## Hg$_4$SiS$_6$ (Cc)
DFT (r2SCAN) results
formation energy: -0.37 eV/atom

## Ta$_2$Mn$_3$Os (R-3m)
DFT (r2SCAN) results
formation energy: -0.19 eV/atom

## PbLuCuSeS2 (Cmcm)
DFT (r2SCAN) results
formation energy: -1.22 eV/atom

## Ba3SrYb2Re2O12 (Cm)
DFT (r2SCAN) results
formation energy: -2.84 eV/atom

## MgMnRh$_4$Ga$_2$ (P4/mmm)
DFT (r2SCAN) results
formation energy: -0.71 eV/atom

## AuRh5Se8 (F-43m)
DFT (r2SCAN) results
formation energy: -0.42 eV/atom

## CsPtNpS$_3$ (Cmcm)
r²SCAN+rVV10 results
formation energy: -1.39 eV/atom

## Cu$_2$MgSnTe$_4$ (I-42m)
r²SCAN+rVV10 results
formation energy: -0.36 eV/atom

## Cs$_3$TlCu$_2$Br$_8$ (P-3m1)
r²SCAN+rVV10 results
formation energy: -1.19 eV/atom

## Ba$_2$Ru$_2$P$_2$N (C2/m)
DFT (r2SCAN) results
formation energy: -0.91 eV/atom

## Fe$_3$Rh$_4$Si (I4/mmm)
DFT (r2SCAN) results
formation energy: -0.41 eV/atom

## V2Ru (C2/m)
DFT (r2SCAN) results
formation energy: -0.33 eV/atom